| Compound | Space group | System | Functional | Result |
|---|---|---|---|---|
| Na3CuC4 | I-4m2 | - | DFT-r2SCAN | magnetic moment 0.00 μB/atom |
| Tl3NbTe4 | I-43m | - | r²SCAN+rVV10 | magnetic moment 0.00 μB/atom |
| CaMnGe | P4/nmm | - | DFT-r2SCAN | magnetic moment 0.00 μB/atom |
| fcc vanadium dihydride | - | no spin | DFT-r2SCAN | formation energy -0.24 eV/atom |